## CaSnO3 (Pnma), (001) surface
r2SCAN results
surface energy per unit area: 1.4 J/m^2

## rhombohedral UNb$_{3}$ (R$\bar{3}$m, no. 166)
r2SCAN results
ΔH$_{f}$: 0.1 eV atom⁻¹

## Ca2OClF (I-4m2)
r2SCAN results
ΔH$_{f}$: -3.2 eV atom⁻¹

## triclinic Al$_{2}$NbO$_{5}$ (P$\bar{1}$, no. 2)
r2SCAN results
ΔH$_{f}$: -3.1 eV atom⁻¹

## triclinic Mg$_{5}$SiP$_{2}$ (P$\bar{1}$, no. 2)
r2SCAN+rVV10 results
ρ: 2.04 g/cm³
decomposition energy (negative if stable): 35 meV atom⁻¹
cohesive energy per atom: 3.17 eV atom⁻¹

## monoclinic BiNbO$_{3}$ (P2$_{1}$/c, no. 14)
r2SCAN+rVV10 results
volume: 16 Å^3/atom

## Ba3Mn2As2Te2 (R-3m)
HSE06 results
largest site-resolved magnetic moment: 4.39 μ_B
volume magnetization μ$_{0M}$: 0.00 T
magnetic energy difference ΔE = E$_{other}$ − E$_{FM}$ (lowest-energy other order): -140 meV per magnetic atom

## tetragonal CsMoO$_{3}$F (I$\bar{4}$2m, no. 121)
r2SCAN+rVV10 results
ρ: 4.95 g/cm³
decomposition energy (negative if stable): 9 meV atom⁻¹
cohesive energy per atom: 5.16 eV atom⁻¹

## Cu4SiTe4 (P2221)
HSEsol results
calculated electronic band gap: 0.0 eV

## ZrN (P63/mmc)
the RPA on two polymorphs (on r2SCAN's orbitals) results
random-phase approximation (RPA) energy referenced to the alternative crystal structure: -14 meV atom⁻¹

## monoclinic Ba$_{3}$Mo$_{2}$O$_{8}$ (C2, no. 5)
r2SCAN+U results
net spin moment: 0.0 μB per atom

## needle-like SrHfSe$_{3}$
an optimally tuned hybrid (PBE-based, with a spin-orbit correction) results
calculated lowest direct band gap minus fundamental band gap from the optimally tuned hybrid: 0.00 eV

## monoclinic NiCuCd$_{2}$Zn$_{2}$ (C2/m, no. 12)
HSE06 results
HSE06 bulk modulus: 97 GPa
shear modulus calculated with the HSE06 hybrid functional: 42 GPa
modulus of elasticity (HSE06): 110 GPa

## tetragonal Lu$_{2}$Ta$_{3}$ReRu$_{9}$Sn$_{5}$ (I$\bar{4}$m2, no. 119)
r2SCAN results
volume: 16 Å^3/atom

## HgNbSe3 (P1)
r2SCAN+rVV10 results
ρ: 6.70 g/cm³
decomposition energy (negative if stable): 51 meV atom⁻¹
cohesive energy per atom: 3.78 eV atom⁻¹
DOS at the Fermi level: 0.21 per eV per atom

## orthorhombic Cr$_{2}$FeP$_{3}$ (Pnma, no. 62), double counting: fixed, bands: pbesol, kelvin: 600
PBEsol+DMFT at 600 K with a fixed double counting, paramagnetic results
paramagnetic DMFT band gap: 0.0 eV
mass renormalisation factor within DMFT: 2.50
DMFT Sommerfeld coefficient C$_{el}$/T per formula unit: 45.8 mJ/(mol K²)
largest long-time local moment (z component, paramagnetic DMFT): 1.28 μ_B
largest DMFT instantaneous local moment m$_{inst}$ along the spin quantisation axis: 2.32 μ_B